First-principles data

According to G0W0+BSE, AlB4N5 (I-4m2, tetragonal) has a binding energy of the lowest zero-momentum exciton of 0.381 eV and a refractive index at 589 nm including excitonic effects of 2.139.
At the HSE06+BSE level, CsKSe (F-43m, cubic) shows a binding energy of the lowest zero-momentum exciton of 0.598 eV and a lowest bright exciton energy of 2.486 eV.
At the HSE06+BSE level, Ca2Ti3O8 (C2/m, monoclinic) (at p = 15 GPa) shows a binding energy of the lowest zero-momentum exciton of 0.902 eV, a lowest bright exciton energy of 3.872 eV and a refractive index at 589 nm including excitonic effects of 2.244.
At the HSE06+BSE level, LiZnNO4 (I-4, tetragonal) shows a binding energy of the lowest zero-momentum exciton of 1.515 eV, a lowest bright exciton energy of 5.726 eV and a refractive index at 589 nm including excitonic effects of 1.721.
According to HSE06+BSE, HfZr2TiO8 (Cmmm, orthorhombic) has a binding energy of the lowest zero-momentum exciton of 0.708 eV and a refractive index at 589 nm including excitonic effects of 2.279.
According to HSE06+BSE, cesium hexabromoselenate (Fm-3m, cubic) has a binding energy of the lowest zero-momentum exciton of 1.021 eV and a lowest bright exciton energy of 1.901 eV.
According to HSE06+BSE, hafnia (C2/m, monoclinic) has a binding energy of the lowest zero-momentum exciton of 1.085 eV, a lowest bright exciton energy of 5.774 eV and a refractive index at 589 nm including excitonic effects of 2.016. Experimentally, HfO2 (phase not stated) has a refractive index of 2.08 (at 600 nm, 298 K).
At the HSE06+BSE level, MgZr2O5 (Cmcm, orthorhombic) shows a binding energy of the lowest zero-momentum exciton of 0.858 eV, a lowest bright exciton energy of 5.432 eV and a refractive index at 589 nm including excitonic effects of 2.017.
At the HSE06+BSE level, CsRbAu2H6 (I-4m2, tetragonal) shows a binding energy of the lowest zero-momentum exciton of 0.518 eV, a lowest bright exciton energy of 3.007 eV and a refractive index at 589 nm including excitonic effects of 2.588.
At the HSE06+BSE level, potassium aurate (C2/m, monoclinic) shows a binding energy of the lowest zero-momentum exciton of 2.039 eV.
At the HSE06+BSE level, PNO2F6 (Cmmm) (at 1.5 GPa) shows a binding energy of the lowest zero-momentum exciton of 2.915 eV, a lowest bright exciton energy of 3.976 eV and a refractive index at 589 nm including excitonic effects of 1.468.
At the HSE06+BSE level, silica (I-42d, tetragonal) shows a binding energy of the lowest zero-momentum exciton of 1.323 eV and a refractive index at 589 nm including excitonic effects of 1.539. Experimentally, SiO2 (phase not stated) has a refractive index of 1.54 (powder, filler pigment). Experimentally, SiO2 (α-quartz, P3121) has an exciton binding energy of 0.6 eV (single crystal, approximate, absorption edge minus first exciton peak).
At the HSE06+BSE level, BSF (P3m1) (on the lattice of BSeF) shows a binding energy of the lowest zero-momentum exciton of 0.842 eV and a refractive index at 589 nm including excitonic effects of 2.202.
At the HSE06+BSE level, ScTl2InCl6 (R3, rhombohedral) shows a binding energy of the lowest zero-momentum exciton of 0.547 eV, a lowest bright exciton energy of 3.193 eV and a refractive index at 589 nm including excitonic effects of 2.333.
According to HSE06+BSE, CsK2PO4 (I-42m, tetragonal) (at p = 5 GPa) has a binding energy of the lowest zero-momentum exciton of 1.018 eV and a refractive index at 589 nm including excitonic effects of 1.688.
According to HSE06+BSE, Na2ScF5 (Immm) (at 6 GPa) has a binding energy of the lowest zero-momentum exciton of 3.004 eV, a lowest bright exciton energy of 6.376 eV and a refractive index at 589 nm including excitonic effects of 1.477.
According to HSE06+BSE, BaSWO6 (P3) has a binding energy of the lowest zero-momentum exciton of 1.796 eV, a lowest bright exciton energy of 3.445 eV and a refractive index at 589 nm including excitonic effects of 1.988.
According to HSE06+BSE, NaBaLaCl6 (P3, trigonal) (remark: doubtful) has a binding energy of the lowest zero-momentum exciton of 1.419 eV, a lowest bright exciton energy of 4.831 eV and a refractive index at 589 nm including excitonic effects of 1.856.
According to G0W0+BSE, MgS2 (Pa-3, cubic) (under biaxial strain of +2% in the (001) plane, other dimensions fixed) has a binding energy of the lowest zero-momentum exciton of 0.690 eV, a lowest bright exciton energy of 3.906 eV and a refractive index at 589 nm including excitonic effects of 2.298.
At the HSE06+BSE level, CsHF (C2/m) (at 3 GPa) shows a binding energy of the lowest zero-momentum exciton of 1.089 eV and a refractive index at 589 nm including excitonic effects of 1.647.
At the HSE06+BSE level, YLuPAsO8 (I-4m2, tetragonal) (with the lattice vectors of YLuVAsO8) (remark: doubtful) shows a binding energy of the lowest zero-momentum exciton of 0.850 eV and a refractive index at 589 nm including excitonic effects of 1.872.
According to HSE06+BSE, AgTaCl6 (R-3) (-0.75% biaxial strain in the (0001) plane) has a binding energy of the lowest zero-momentum exciton of 0.828 eV and a lowest bright exciton energy of 2.709 eV.
At the G0W0+BSE level, CaPb2WO6 (C2/m, monoclinic) shows a binding energy of the lowest zero-momentum exciton of 0.447 eV, a lowest bright exciton energy of 2.731 eV and a refractive index at 589 nm including excitonic effects of 2.752.
At the G0W0+BSE level, CsGeTlCl6 (P312, trigonal) shows a binding energy of the lowest zero-momentum exciton of 1.344 eV and a refractive index at 589 nm including excitonic effects of 1.848.
At the HSE06+BSE level, rhombohedral BaTiO3 (R3m) (+1.6% biaxial strain in the (0001) plane) shows a binding energy of the lowest zero-momentum exciton of 0.636 eV, a lowest bright exciton energy of 3.911 eV and a refractive index at 589 nm including excitonic effects of 2.359. When unstrained BaTiO3 (P4mm) is measured, the refractive index is 2.39 (single crystal, wavelength not explicitly stated).
At the HSE06+BSE level, LaCoH6 (R-3m) (-1.5% biaxial strain in the (0001) plane, other dimensions held) (remark: doubtful) shows a binding energy of the lowest zero-momentum exciton of 0.625 eV and a refractive index at 589 nm including excitonic effects of 2.760.
According to HSE06+BSE, lithium zinc phosphate (I-4, tetragonal) has a binding energy of the lowest zero-momentum exciton of 1.259 eV, a lowest bright exciton energy of 5.889 eV and a refractive index at 589 nm including excitonic effects of 1.696.
At the G0W0+BSE level, sodium hexafluoroniobate (Fm-3m, cubic) shows a binding energy of the lowest zero-momentum exciton of 4.580 eV, a lowest bright exciton energy of 7.282 eV and a refractive index at 589 nm including excitonic effects of 1.369.
According to HSE06+BSE, titanium dioxide(B) has a binding energy of the lowest zero-momentum exciton of 0.557 eV, a lowest bright exciton energy of 4.011 eV and a refractive index at 589 nm including excitonic effects of 2.480. In experiments on TiO2 (phase not stated), the refractive index is 2.71 (average index). In experiments on TiO2 (rutile, P42/mnm), the exciton binding energy is 4 meV, or 0.004 eV.
According to HSE06+BSE, monoclinic aluminum niobate (C2/m, monoclinic) has a binding energy of the lowest zero-momentum exciton of 1.081 eV, a lowest bright exciton energy of 4.431 eV and a refractive index at 589 nm including excitonic effects of 2.084.
According to HSE06+BSE, LaSc3O6 (R-3, rhombohedral) (with the lattice vectors of YSc3O6) (remark: doubtful) has a binding energy of the lowest zero-momentum exciton of 0.703 eV, a lowest bright exciton energy of 5.176 eV and a refractive index at 589 nm including excitonic effects of 2.118.
According to HSE06+BSE, Cs2GeF2Cl4 (I4/mmm) (+2% biaxial strain in the (001) plane) has a binding energy of the lowest zero-momentum exciton of 1.883 eV, a lowest bright exciton energy of 3.486 eV and a refractive index at 589 nm including excitonic effects of 1.726.